First-principles data

formula, case, method, remark, "v_doped/v_undoped (band velocity at the Fermi surface, supercell folding corrected)", unfolded-band spectral weight at kF [%], projection of the band onto Be atoms at the Fermi surface [%], wavefunction weight of the undoped band on the replaced atom at kF [%]
SiGe (F-43m) with Be on 1.56% of the Ge sites (3.7×10²⁰ cm⁻³), "ordered alloy, periodic array of neutral dopants, at the undoped r2SCAN lattice, no spin-orbit coupling", r2SCAN, not checked against measurements, 0.97, 78, 3.8, 0.9